DFT results

InGaZnO4 (amorphous, low density, 5.24 g/cm³), O atom (bonded to 4 In at 2.16 to 2.28 Å), defect-free, quenched sample 8 | r²SCAN (remark: such values missed their lab check; a learned potential made the glass) | nuclear quadrupole coupling constant C_Q of ¹⁷O 1.68 MHz | quadrupolar asymmetry parameter ηQ 0.58
a-InZnO (In:Zn = 1:3), O atom (bonded to 5 Zn; 2.83 Å from the defect) at an O vacancy holding one H (charge -1; as H on metal; the missing O was bonded to 1 In and 3 Zn; nearest metals Zn at 1.9 Å, Zn at 2.0 Å, Zn at 2.1 Å, In at 2.1 Å and Zn at 3.0 Å) | LAK on r2SCAN geometries (remark: such values missed their lab check; a learned potential made the glass; it may ionize in a larger cell; metals trap two of the electrons, and in HSE06 such forms are almost never as stable as charge +1) | nuclear quadrupole coupling constant C_Q of ¹⁷O -3.00 MHz
amorphous In-Ga-Zn oxide (In:Ga:Zn = 3:1:2), O atom (bonded to 3 In and 1 Ga; to 2 In and 1 Ga without the defect; 3.07 Å from the defect) at interstitial H (charge +1; as a hydroxyl; nearest metals In at 2.6 Å, In at 2.6 Å, In at 2.7 Å, In at 3.1 Å and In at 3.3 Å) | LAK on r2SCAN geometries (remark: such values missed their lab check; a learned potential made the glass) | nuclear quadrupole coupling constant C_Q of ¹⁷O 4.18 MHz
amorphous InGaZnO_x (In/Ga/Zn molar ratio 4/2/3), O atom (bonded to 3 In and 1 Ga; 2.78 Å from the defect) at an O vacancy holding two H (charge +2; as one H on metal and a hydroxyl; the missing O was bonded to 3 In and 1 Zn; nearest metals In at 2.0 Å, Zn at 2.1 Å, In at 2.3 Å, In at 2.7 Å and Ga at 3.1 Å) | HSE06 on r2SCAN geometries (remark: such values missed their lab check; a learned potential made the glass) | nuclear quadrupole coupling constant C_Q of ¹⁷O 2.22 MHz
amorphous InGaZnO_x (In/Ga/Zn molar ratio 3/2/1), O atom (bonded to 3 In and 1 Zn; to 2 In and 1 Zn without the defect; 2.77 Å from the defect) at an O vacancy holding one H (charge +1; as H on metal; the missing O was bonded to 2 In and 2 Ga; nearest metals Ga at 2.1 Å, In at 2.2 Å, In at 2.2 Å, Ga at 2.4 Å and In at 3.5 Å) | r²SCAN (remark: such values missed their lab check; a learned potential made the glass) | nuclear quadrupole coupling constant C_Q of ¹⁷O 3.19 MHz | quadrupolar asymmetry parameter ηQ 0.46
amorphous InGaZnO_x (In/Ga/Zn molar ratio 5/1/3), O atom (bonded to 2 In and 2 Zn; 3.59 Å from the defect) at an O vacancy holding one H (charge +1; as H on metal; the missing O was bonded to 3 In and 1 Zn; nearest metals In at 2.0 Å, In at 2.4 Å, In at 2.5 Å, Zn at 2.9 Å and In at 3.4 Å) | LAK on r2SCAN geometries (remark: such values missed their lab check; a learned potential made the glass; the structure isn't a minimum in HSE06) | nuclear quadrupole coupling constant C_Q of ¹⁷O 2.33 MHz
amorphous In-Ga-Zn oxide (In:Ga:Zn = 1:1:2), O atom (bonded to 1 In, 1 Ga and 2 Zn; 3.73 Å from the defect) at interstitial H (charge -1; as H on metal; nearest metals Zn at 1.7 Å, Zn at 1.7 Å, Ga at 2.5 Å, Zn at 3.0 Å and Ga at 3.2 Å) | HSE06 on r2SCAN geometries (remark: such values missed their lab check; a learned potential made the glass; usually not the lowest form at this charge; the sign means little, as η is near 1) | nuclear quadrupole coupling constant C_Q of ¹⁷O 4.42 MHz
amorphous form of In2O3, O atom (bonded to 4 In; 2.87 Å from the defect) at interstitial H (charge +1; as a hydroxyl; nearest metals In at 2.6 Å, In at 2.6 Å, In at 2.8 Å, In at 2.8 Å and In at 3.5 Å) | HSE06 on r2SCAN geometries (remark: such values missed their lab check; a learned potential made the glass) | nuclear quadrupole coupling constant C_Q of ¹⁷O -2.22 MHz
amorphous InGaZnO_x (In/Ga/Zn molar ratio 10/1/1), O atom (bonded to 2 In and 1 Ga; to 3 In without the defect; 2.83 Å from the defect) at interstitial H (charge -1; as a hydroxyl; nearest metals In at 2.5 Å, In at 2.8 Å, In at 2.8 Å, Ga at 2.8 Å and Zn at 2.9 Å) | r²SCAN (remark: such values missed their lab check; a learned potential made the glass; it may ionize in a larger cell; metals trap two of the electrons, and in HSE06 such forms are almost never as stable as charge +1; includes a lasting rearrangement of the glass) | nuclear quadrupole coupling constant C_Q of ¹⁷O 4.35 MHz | quadrupolar asymmetry parameter ηQ 0.67
amorphous InGaZnO_x (In/Ga/Zn molar ratio 1/4/1), O atom (bonded to 3 Ga; 3.41 Å from the defect) at interstitial H (charge -1; as a hydroxyl; nearest metals Ga at 2.4 Å, Ga at 2.4 Å, Ga at 2.5 Å, In at 2.7 Å and In at 2.9 Å) | LAK on r2SCAN geometries (remark: such values missed their lab check; a learned potential made the glass; metals trap two of the electrons, and in HSE06 such forms are almost never as stable as charge +1; includes a lasting rearrangement of the glass) | nuclear quadrupole coupling constant C_Q of ¹⁷O 4.15 MHz
amorphous InGaZnO_x (In/Ga/Zn molar ratio 2/1/1), O atom (neighbours Zn at 1.90 Å (which has 4 O), Zn at 1.96 Å (4 O), In at 2.15 Å (5 O), In at 2.51 Å (6 O); 2.7 Å from the defect) at an O vacancy holding one H (charge +1; as H on metal; the missing O was bonded to 3 In and 1 Zn; nearest metals In at 1.9 Å, In at 2.5 Å, Zn at 2.6 Å, In at 2.7 Å and In at 3.3 Å) | HSE06 on r2SCAN geometries (remark: such values missed their lab check; a learned potential made the glass; includes a lasting rearrangement of the glass) | nuclear quadrupole coupling constant C_Q of ¹⁷O -1.30 MHz | quadrupolar asymmetry parameter ηQ 0.10
amorphous form of Ga2O3, O atom (bonded to 3 Ga; 2.58 Å from the defect) at interstitial H (charge -1; as H on metal; nearest metals Ga at 1.5 Å, Ga at 2.9 Å, Ga at 2.9 Å, Ga at 3.0 Å and Ga at 3.0 Å) | HSE06 on r2SCAN geometries (remark: such values missed their lab check; a learned potential made the glass; usually not the lowest form at this charge; includes a lasting rearrangement of the glass) | nuclear quadrupole coupling constant C_Q of ¹⁷O 5.67 MHz